First-principles data

[rev-vdW-DF2] Y4Po3Te in Pm-3m: E_f = -1.06 eV per atom
[r2SCAN+SOC] Cu3 Ga4 Ge1 Sr2 in P-4m2, tetragonal (remark: doubtful: it includes the strain energy of another functional's geometry): E_f = -0.35 eV per atom
[r2SCAN] Co1 Ni1 Sb2 Zr2 in I-42d, tetragonal: E_f = -0.73 eV per atom
[PBEsol] Ni9Hf4Ti5 in P31m: E_f = -0.41 eV per atom
[HSE06] Ti2 W1 in I4/mmm, tetragonal (remark: doubtful: it includes the strain energy of another functional's geometry): E_f = 0.11 eV per atom
[PBEsol] Mo3 V1 in Immm, orthorhombic: E_f = -0.10 eV per atom
[MS-PBEl] ScWO4 in Cmmm (remark: doubtful: it includes the strain energy of another functional's geometry): E_f = -2.51 eV per atom
[MS1] Mo1 Ru6 in C2/m, monoclinic (remark: doubtful: it includes the strain energy of another functional's geometry): E_f = 0.09 eV per atom
[PET-OMat-S (machine-learned potential)] Au1 Pd2 Zr2 in Cmcm, orthorhombic: E_f = -0.70 eV per atom
[PBEsol] Fe1 La1 P2 Ru1 in I-4m2, tetragonal: E_f = -1.06 eV per atom
[PET-OMat-S (machine-learned potential)] Mn2Fe2Co3 in I4/mmm: E_f = 0.05 eV per atom
[r2SCAN] Ge4 Ni4 Ti3 in Immm, orthorhombic: E_f = -0.61 eV per atom
[r2SCAN] GaAlSeS in P3m1 (remark: doubtful: it includes the strain energy of another functional's geometry): E_f = -0.86 eV per atom
[HSE06] MnS5F in P1, sheet, 1 layer (remark: doubtful: it includes the strain energy of another functional's geometry): E_f = -0.43 eV per atom
[PET-MAD-S 1.6 (machine-learned potential)] In1 Ru1 Sc1 Zr1 in P4mm, tetragonal: E_f = -0.58 eV per atom
[PBEsol] Cd1 La1 Mg1 in Cmcm, orthorhombic: E_f = -0.23 eV per atom
[HSE06] Hg1 Pb5 Se6 in C2/m, monoclinic (remark: doubtful: it includes the strain energy of another functional's geometry): E_f = -0.51 eV per atom
[MS1] Rb5TlCl2Br4 in Cm (remark: doubtful: it includes the strain energy of another functional's geometry): E_f = -1.81 eV per atom
[LDA] Al1 Nb2 Ta1 in P4/mmm, tetragonal (remark: doubtful: it includes the strain energy of another functional's geometry): E_f = -0.14 eV per atom
[MACE-MPA-0 (machine-learned potential)] Cr3 Cs2 K1 Te6 in C2/m, monoclinic: E_f = -0.54 eV per atom
[TM] ScSeS in C2/m (remark: doubtful: it includes the strain energy of another functional's geometry): E_f = -1.57 eV per atom
[r2SCAN+rVV10] Co1 O6 Se1 Sr1 in P312, trigonal (remark: doubtful: it includes the strain energy of another functional's geometry): E_f = -1.55 eV per atom
[r2SCAN] Cd3 S1 Se3 Zn1 in Amm2, orthorhombic: E_f = -0.77 eV per atom
[r2SCAN] B6 Hf1 Nb1 Sc1 in P-6m2, hexagonal: E_f = -0.99 eV per atom